| Formula | Case | Functional | Remark | Result |
|---|---|---|---|---|
| CH3CH2OH* → CH2CH2OH* + H*, Ir(111), 2.5 Me-amd nm⁻² precoverage | 1.61 nm² cell, Me-amd: N,N'-dimethylacetamidinate | optB88-vdW//rev-vdW-DF2 | not checked against measurements | energy of reaction with all species adsorbed separately 0.28 eV |
| BF3* dissociation to BF2* + F* at the (111) surface of platinum | - | optB88-vdW//rev-vdW-DF2 | not checked against measurements | energy of reaction with all species adsorbed separately 1.30 eV |
| Ge(001) 2×1 surface without co-adsorbates | reaction AsHC(CH3)3* → AsH* + H* + CH2C(CH3)2(g) (β-hydride elimination; the group's β H atom goes to a surface Ge atom that is two bonds from its site) at the two atoms of one dimer (Ge-AsHC(CH3)3 and Ge-H), lateral cell area of 2.56 nm² | RPBE//r2SCAN+rVV10 | not checked against measurements | ΔE_rxn (separated products) 0.52 eV; reaction energy with products still adsorbed 0.62 eV; E_des (product) -0.11 eV |
| Si3H8* → SiH3SiHSiH3* + H* on the Mo/Si-terminated (110) surface of tetragonal MoSi2 | - | RPBE//rev-vdW-DF2 | not checked against measurements; an adsorbate has partly split | energy of reaction with all species adsorbed separately -0.06 eV |
| a-CaMgSi2O6 | reaction Si-O + HF → Si-F + H-O of one molecule with one Si-O bond, one reaction site chosen for a low transition state: 1.62 Å bond, attacked Si 4-fold coordinated by O, leaving O linked to 1 Si and 2 Mg, making angles of 110° and 120° with the bond | r2SCAN+rVV10 | this method missed its lab check on reaction energies; a learned potential made the glass; other bonds change too; the search is unsure in glasses with a metal; the attacked bond doesn't fully break | Δ_rE relative to the infinitely separated molecule and glass, negative if exoergic -0.80 eV |
| surface reaction CH2C(CH2)NC(CH2)N(a) → CH2C(CH2)N(a) + CH2CN(a) on NiSi(010) terminated by both Ni and Si atoms (cell with b < a < c) | - | rev-vdW-DF2 | not checked against measurements; the surface itself rearranges | energy of reaction with all species adsorbed separately -0.34 eV |
| amorphous Al2O3 with 7.2 F per nm² | etch step *AlF2 + *O + HF(g) + H2O(g) → *AlF2-F + *O-H + H2O(g), where F is shared with Al (HF splitting its H-F bond over AlF2 and O, with H2O as the proton's relay), at a site with one Al that starts bonded to F at 1.65, F at 1.72, O at 1.79 and O at 1.82 Å, 1.11 nm² cell | rev-vdW-DF2//r2SCAN+rVV10 | not checked against measurements; one patch of a glass that a learned potential made; one site of one small amorphous model; other bonds change too; the surface is metastable, as it has a lower form | ΔE (separated reactants → separated products) -0.59 eV; E(separated products) − E(separated reactants) at the best site found -1.85 eV; final-state energy relative to the separated reactants (products still adsorbed) -1.56 eV |
| step CH3CH2OH* + O* → CH3CH2O* + OH* on Mo(110) with a preadsorbed O coverage of 10.7 nm⁻² | lateral cell area: 1.12 nm² | optB88-vdW//rev-vdW-DF2 | not checked against measurements; the layer has a lower arrangement that the search missed | energy of reaction with all species adsorbed separately -0.69 eV |
| SiHCH3* dissociation into CH3* + SiH* on the silicon-terminated (210) surface of HfSi (b < c < a setting) | - | r2SCAN+rVV10//rev-vdW-DF2 | not checked against measurements | energy of reaction with all species adsorbed separately 0.90 eV |
| Hf(NH2)I* dissociation to Hf(NH2)* + I* on the HfN(100) surface exposing both Hf and N | - | RPBE//rev-vdW-DF2 | this method puts whole depositions too far uphill | energy of reaction with all species adsorbed separately 0.76 eV |
| NiCl2* dissociating to NiCl* and Cl* on δ-Ni2Si(100) (b < a < c), Ni-terminated and precovered with 22.9 Ni/nm² | lateral cell area: 1.05 nm² | optB88-vdW//rev-vdW-DF2 | this method puts whole depositions too far uphill; a bond is so stretched that an adsorbate may be little more than its pieces; an adsorbed state may be short-lived; it may split as it lands | energy of reaction with all species adsorbed separately -0.20 eV |
| surface reaction TiCl4* + SiH3* → TiCl3* + SiH3Cl* on an Si/Ti-terminated (131) slab of the C54 polymorph of TiSi2 (axes a < b < c) | - | optB88-vdW//rev-vdW-DF2 | this method puts whole depositions too far uphill | energy of reaction with all species adsorbed separately 0.00 eV |
| reaction CHOH* → CH* + OH* on Al/Cu-terminated η2-CuAl(001) (axes b < c < a) | - | RPBE//rev-vdW-DF2 | not checked against measurements | energy of reaction with all species adsorbed separately -1.45 eV |
| AlH(CH3)2_ads + CuI_ads → AlH(CH3)2I_ads + Cu_ads on mixed Al/Cu-terminated θ-CuAl2(101) | - | RPBE//rev-vdW-DF2 | this method puts whole depositions too far uphill; a bond is so stretched that an adsorbate may be little more than its pieces | energy of reaction with all species adsorbed separately -0.06 eV |
| the reaction [CH3][N]1[Si]2[N]([CH3])[C]12[CH3]* → cyclo[C(CH3)N(CH3)SiN(CH3)]* on Ni(111) | - | RPBE//rev-vdW-DF2 | not checked against measurements | energy of reaction with all species adsorbed separately 1.40 eV |
| the reaction CH3CH2I* → CH2CH2I* + H* on Ru(0001) precovered with 11.8 F per nm² | 1.02 nm² cell | rev-vdW-DF2 | not checked against measurements | energy of reaction with all species adsorbed separately 1.68 eV |
| reaction C2H2* → 2 CH* on Al-terminated D023-ZrAl3(110) | - | r2SCAN+rVV10//rev-vdW-DF2 | not checked against measurements | energy of reaction with all species adsorbed separately 0.02 eV |
| the reaction Zr(CH3)2(Cp)* → Zr(CH3)2* + (Cp)* on Si-terminated ZrSi2(021) (axes c < a < b) | - | optB88-vdW//rev-vdW-DF2 | this method puts whole depositions too far uphill | energy of reaction with all species adsorbed separately 0.82 eV |
| H-terminated Si0.5Ge0.5(100)-(2×1) with one H per dimer atom | etch step (*Ge)2(*SiH)Ge• + XeF2(g) → (*Ge)2(*SiH)GeF + XeF(g) (the dangling bond taking F from XeF2), 1.22 nm² slab model | rev-vdW-DF2//r2SCAN+rVV10 | not checked against measurements; one random arrangement of the alloy; other bonds change too | final-state energy relative to the separated reactants (products still adsorbed) -5.00 eV |
| Ta(110) + 3.3 Br nm⁻² (terrace) | etch step *TaBr + *Br → TaBr2(g) (the Ta is an adatom, and takes Br from the terrace), A = 1.23 nm² per surface cell | r2SCAN+rVV10 | not checked against measurements; the open-shell product is less sure | reaction energy including product desorption 5.90 eV; reaction energy of the product desorption step 5.50 eV; product desorption energy, starting from its lowest-energy adsorption mode found 5.78 eV |
| dissociation of adsorbed HCOOH to adsorbed HCOO and H on Rh(211) with 1.7 preadsorbed acetylacetonate ligands per nm² | 1.78 nm² cell, acac: acetylacetonate | r2SCAN+rVV10//rev-vdW-DF2 | not checked against measurements; the slab's lower magnetic state isn't used | energy of reaction with all species adsorbed separately -1.01 eV |
| bare WZ ZnO (10-10) surface | etch step F2(g) → 2 F (each on 2 Zn) (F2 breaking its F-F bond), 1.34 nm² slab model | rev-vdW-DF2//r2SCAN+rVV10 | not checked against measurements | reaction energy ΔE_r (product relative to isolated reactants) -3.84 eV |
| (001)-oriented silicon with a clean 2×1 surface | reaction GeH3C4H9(g) → GeH2C4H9* + H* (dissociative adsorption) at neighbouring atoms of two dimers in one row (bare Si and bare Si), lateral cell size 2.36 nm² | rev-vdW-DF2//r2SCAN+rVV10 | not checked against measurements; a state with two lone dangling bonds may have a lower, spin-polarized form | ΔE_rxn (separated reactants → product) -2.07 eV |
| SiH2Cl2* ⟶ SiH2Cl* + Cl* on a 3.4 nm⁻² EtCp-precovered, Si-terminated CoSi2(111) surface | lateral cell area: 1.49 nm² | RPBE//rev-vdW-DF2 | not checked against measurements; the layer rearranges into a lower form than its reference; the layer has a lower arrangement that the search missed | energy of reaction with all species adsorbed separately 1.18 eV |